First-principles data

bond scission in Ir(CH₂CHCH₂)₃* to give Ir(CH₂CHCH₂)₂* and CH₂CHCH₂* on Ir(111) with a pre-existing NH adlayer of density 3.7 nm⁻², slab cell with a surface area of 1.61 nm² by rev-vdW-DF2 (remark: this method missed its lab check on clean surfaces' barriers; counts from the reactant's rearranged layer; the top may be too high, as its layer is in a higher form than the reactant's; the search may have missed a lower arrangement of the layer; DFT didn't follow the whole path; the saddle is mainly another motion than the bond's breaking; it binds differently on the clean surface; the clean surface's value is doubtful) → change in apparent activation energy relative to the clean surface, both measured from the gas phase 1.31 eV
the reaction Ru(dmbd)(CO)3* → Ru(CH3C(CH2)C(CH2)CH2)(CO)3* + H* on Ru(10-15) precovered with 11.8 H per nm², 1.69 nm² cell, dmbd: 2,3-dimethylbutadiene by optB88-vdW//rev-vdW-DF2 (remark: the same calculation in rev-vdW-DF2 missed its lab check on clean surfaces' barriers; the clean surface was searched harder than the layer; it binds differently on the clean surface) → change in apparent activation energy relative to the clean surface, both measured from the gas phase 3.37 eV
adsorbed N₂H₄ → adsorbed NH₂NH + adsorbed H on Rh(111) bearing 2.5 Me-amd ligands per nm², 1.57 nm² cell, Me-amd: N,N'-dimethylacetamidinate by optB88-vdW//rev-vdW-DF2 (remark: the same calculation in rev-vdW-DF2 missed its lab check on clean surfaces' barriers; the clean surface's cell may differ in width) → change in apparent activation energy relative to the clean surface, both measured from the gas phase 0.18 eV
dissociation N₂H₄* → NH₂NH* + H* on the Mo(110) surface precovered with 1.1 toluene molecules per nm², slab cell with a surface area of 1.75 nm² by r2SCAN+rVV10//rev-vdW-DF2 (remark: the same calculation in rev-vdW-DF2 missed its lab check on clean surfaces' barriers; the clean surface's cell may differ in width) → change in apparent activation energy relative to the clean surface, both measured from the gas phase 0.15 eV